- tetragonal K₂Ga₃ [I4/mmm, tetragonal]: DFT (r2SCAN) largest ωLO among the polar modes 200 cm⁻¹
- monoclinic BaSO₃ [Pm, monoclinic]: DFT (r2SCAN) largest ωLO among the polar modes 992 cm⁻¹
- rhombohedral YZnPO [R-3m, rhombohedral]: DFT (r2SCAN) largest ωLO among the polar modes 578 cm⁻¹
- orthorhombic La₃NS₃ [Pnma, orthorhombic]: DFT (r2SCAN) largest ωLO among the polar modes 513 cm⁻¹
- triclinic Sc₇V₉O₂₄ [P1, triclinic]: r2SCAN+U and HSE06 largest ωLO among the polar modes 738 cm⁻¹
- triclinic Fe(C₄H₄N₈)(SCN)₂·2H₂O [P-1, triclinic]: r2SCAN and r2SCAN+rVV10 largest ωLO among the polar modes 3414 cm⁻¹
- tetragonal Zn₂SiS₄ [I-42m, tetragonal]: DFT (r2SCAN) largest ωLO among the polar modes 557 cm⁻¹
- monoclinic LiInP₂O₇ [P2₁, monoclinic]: DFT (r2SCAN) largest ωLO among the polar modes 1247 cm⁻¹
- Sr2ZnRhO6 [P21/c]: r2SCAN and HSE06 largest ωLO among the polar modes 707 cm⁻¹
- wurtzite BeSe: DFT (r2SCAN) largest ωLO among the polar modes 573 cm⁻¹
- rhombohedral AuRhS₂ [R-3m, rhombohedral]: DFT (r2SCAN) largest ωLO among the polar modes 412 cm⁻¹
- Lu2SiO5 [P21/c]: DFT (r2SCAN) largest ωLO among the polar modes 1052 cm⁻¹
- Sr2Bi2Te5 [P-3m1]: r2SCAN and r2SCAN+rVV10 largest ωLO among the polar modes 174 cm⁻¹
- cubic Sr₂Ta₂O₇ [Fd-3m, cubic]: DFT (r2SCAN) largest ωLO among the polar modes 731 cm⁻¹
- orthorhombic Ca₄Ti₃O₁₀ [Pbca, orthorhombic]: DFT (r2SCAN) largest ωLO among the polar modes 801 cm⁻¹
- RbMnBr3 [P63/mmc]: r2SCAN+U+rVV10 and HSE06 largest ωLO among the polar modes 220 cm⁻¹
- monoclinic SrGeRuO₅ [C2/c, monoclinic]: r2SCAN and HSE06 largest ωLO among the polar modes 867 cm⁻¹
- orthorhombic CsTmCoS₃ [Cmcm, orthorhombic]: r2SCAN+rVV10 and HSE06 largest ωLO among the polar modes 353 cm⁻¹
- kesterite Cu₂BeSnSe₄: DFT (r2SCAN) largest ωLO among the polar modes 467 cm⁻¹
- Mg(HSeO3)2 [P21/c]: DFT (r2SCAN) largest ωLO among the polar modes 3045 cm⁻¹
- Ba2MgAs2 [Ibam]: r2SCAN and r2SCAN+rVV10 largest ωLO among the polar modes 291 cm⁻¹
- ZrNiGe half-Heusler: DFT (r2SCAN) largest ωLO among the polar modes 279 cm⁻¹
- monoclinic BaSnO₂ [P2₁/c, monoclinic]: DFT (r2SCAN) largest ωLO among the polar modes 619 cm⁻¹
- Lu6Si4O17 [P2/c]: DFT (r2SCAN) largest ωLO among the polar modes 1063 cm⁻¹
- tetragonal Sr₂Cu₃O₄Br₂ [I4/mmm, tetragonal]: PBEsol+U largest ωLO among the polar modes 625 cm⁻¹
- monoclinic Y₂Te₃ [C2/m, monoclinic]: r2SCAN and r2SCAN+rVV10 largest ωLO among the polar modes 204 cm⁻¹
- trigonal Sr₆Ru₃O₁₄ [P3, trigonal]: PBEsol+U largest ωLO among the polar modes 796 cm⁻¹
- orthorhombic MnAlCrO₄ [Imma, orthorhombic]: r2SCAN+U and HSE06 largest ωLO among the polar modes 759 cm⁻¹
- tetragonal Ca₃BN₃ [P4/mmm, tetragonal]: DFT (r2SCAN) largest ωLO among the polar modes 1775 cm⁻¹
- monoclinic Sr₂GeSe₄ [P2₁, monoclinic]: r2SCAN and r2SCAN+rVV10 largest ωLO among the polar modes 308 cm⁻¹
- orthorhombic CaAu₂SnSe₄ [I222, orthorhombic]: r2SCAN and r2SCAN+rVV10 largest ωLO among the polar modes 245 cm⁻¹
- Mg6Ge2Si [Immm]: DFT (r2SCAN) largest ωLO among the polar modes 332 cm⁻¹